Calculated properties

Within r2SCAN, the (1 1 0) beta1-NiZn surface (3.8 Å film) is found to have a ⟨d_NN⟩ of 2.429 Å, a separation of the film's two opposite outermost atomic planes of 2.265 Å and a shortest interatomic distance of 2.406 Å. The (010) surface of GeSiO4 (Cmmm) (9.2 Å film) was studied in optB88-vdW, where its ionization potential (IP) equals 7.74 eV. Within PBEsol, a Pb-on-In substitution (site 2 of 2) in ordered In₀.₄Ga₀.₂Al₀.₄N (R3m, No. 160) (1 in 6) is found to have a cell parameter a of 3.283 Å, a unit-cell parameter c of 41.03 Å, an average bond length at the dopant site (4 nearest neighbors) of 2.224 Å and a ΔV/V (per-atom volumes) of 1.469 %. Within EAM (force field), the (1 1 0) Fe₂PtPd surface (Pmmm, No. 47) (4.3 Å film) is found to have a γ_surf of 2.02 J/m^2. the (0 0 1) B1 indium monoarsenide surface (16.9 Å film) was studied in PW91, where its density of states within about 0.2 eV of the Fermi energy equals 0.639 states/eV per atom. The (1 0 0) surface of Pd₄S (tetrapalladium sulfide) (P4̄2₁c, No. 114) (7.7 Å film) was studied in PBEsol, where its density of states within about 0.2 eV of the Fermi energy equals 0.704 states/eV per atom. A neutral Ge monovacancy (next to 7 Co, 3 Ge and 3 Si) in ordered CoGe₀.₅Si₀.₅ (P2₁, No. 4) (32-atom cell, from the pure elements) was studied in PBE (remark: doubtful: it includes the strain energy of another functional's geometry), where its defect formation enthalpy ΔH_f equals 1.33 eV. Within PW91, a Ti-on-Al substitution in ordered Ga₀.₅Al₀.₅As₀.₅Sb₀.₅ (P3m1, No. 156) (1 in 9) (remark: doubtful: it includes the strain energy of another functional's geometry) is found to have a substitutional energy of 0.94 eV. the (1 0 0) W₂MoSi₆ surface (C2/m, No. 12) (17.8 Å film) was studied in PBE, where its γ_surf equals 2.38 J/m^2. A neutral O interstitial defect in ZnPb (Pm3̄m, No. 221) (32-atom cell, Pb-rich) was studied in MACE-MPA-0 (machine-learned potential), where its defect formation enthalpy ΔH_f equals -1.97 eV. A Co-on-Ru substitution (next to 4 Al and 4 Ti) in TiTaRu₂Al₂ (Pmm2, No. 25) (25% Co) was studied in PBEsol, where its cell parameter a equals 3.099 Å, its unit-cell parameter b equals 4.278 Å, its unit-cell parameter c equals 13.11 Å, its average bond length at the dopant site (8 nearest neighbors) equals 2.567 Å and its ΔV/V (per-atom volumes) equals -1.802 %. Within PBEsol, a thin film exposing the (110) face of CoAgAl₂ (about 8 Å thick (on the ordered crystal's own axes)) is found to have a density of states within about 0.2 eV of the Fermi energy of 0.494 states/eV per atom and a largest local spin magnetic moment μ_spin of 0.069 μB. In2NP (P3m1) was studied in PET-MAD-S 1.6 (machine-learned potential), where its ΔH_f equals -0.07 eV atom⁻¹. TiNbCo₆ (P4/mmm, No. 123) was studied in PBE, where its density of states within about 0.4 eV of the Fermi energy equals 1.051 states/eV per atom, its spin polarization near the Fermi level equals -54.50 % and its largest local spin magnetic moment μ_spin equals 1.064 μB. The (11-20) surface of MgPbSeTe (R3m) (6.4 Å film) was studied in PBE, where its γ_surf equals 0.43 J/m^2. Within r2SCAN, a nanosheet of HfSn₂Te₄SSe is found to have a density of states within about 0.4 eV of the Fermi energy of 0.252 states/eV per atom.